DFT results

Task: estimate the HSE06@PBE result for Pb2HfSnO6 in R3m.
Answer: calculated band-gap energy 4.50 eV

Q: What does PBE give for tetragonal ordered Ba0.5Sr0.5Bi3 in P4/mmm (-1% uniaxial strain along [100]) (remark: doubtful)?
A: The electronic density of states near the Fermi level (within about 0.2 eV) is 0.550 states/eV per atom and the ΔE vs. the undeformed cell is 0.027 meV per atom.

Task: estimate the r²SCAN result for trigonal InGa2Sb3 in P3m1 (remark: without LO-TO splitting).
Answer: highest-frequency Γ mode without LO–TO splitting 216 cm^-1

Task: estimate the PET-OMAD-S (machine-learned potential) result for HfO2 in P42/nmc (+4.5% shear strain between [100] and [001]).
Answer: ΔE vs. the undeformed cell 1.818 meV per atom and shear stress 1.090 GPa